(101) surface of α-cristobalite SiO2 with 4.9 Q³ silanols/nm², band of the Mo-O stretch of O bonded to Mo and Si (mixed with the Si-O stretch of O bonded to Mo and Si; bend of OH bonded to Si; one mode per cell) at the reacting site after the step O-H* + MoCl5 → O-MoCl4* + HCl, 1.6 nm² cell
functional: DFT (PBEsol)
remark: not checked against measurements; the product may have lower forms
I_IR per cell (E ⊥ surface): 130 km/mol

AbC AbC-stacked parallel bilayer of CdI2-structured ZnBr2 on ZrS2, sites lettered from the bottom, anions in capitals, strained to a common lattice
functional: r²SCAN+rVV10
remark: not checked against measurements
distance from the top atomic plane of the lower layer to the bottom atomic plane of the upper layer: 3.147 Å
electrostatic potential jump from the vacuum below to the vacuum above: 85.7 mV
wavenumber of the rigid-layer shear mode: 16.5 cm-1
layer-breathing mode (LBM) frequency for rigid layers: 33.7 cm-1
net electron gain of the top layer from the bottom layer: -2.30 ×10¹² cm⁻²

CH3–Si(111) with 100% coverage of the atop sites, F atom (bonded to Si of the surface) of reacted ClF3 (split into ClF (with no bond to the surface), CH3F (with CH3 from the slab, with no bond to the surface) and F (on Si)), coverage 0.87 per nm²
functional: r²SCAN on r²SCAN+rVV10 geometries
remark: other products may be lower
ground-state QTAIM charge of F: -0.88 e
final-state Bader charge of F, including the core-hole charge: -0.08 e
adsorbate's uptake of Bader electrons in response to core ionisation (overstates the charge transfer): 0.14

wurtzite AlN (P63mc), K on Al's site, charge +1, spin 3/2, about C3v symmetry, nucleus: N with 4 Al at 1.90 to 1.97 Å and 1 K at 2.92 Å, 3.19 Å from the atom with the most spin
functional: r²SCAN on HSE06 geometries
remark: a state with opposed spins is lower; the ground state is unsure; in a test radical the isotropic part was over 25% off the all-electron value
¹⁴N isotropic hyperfine coupling constant: 0.69 MHz
¹⁴N anisotropic hyperfine constant b (A∥ = a + 2b): 0.10 MHz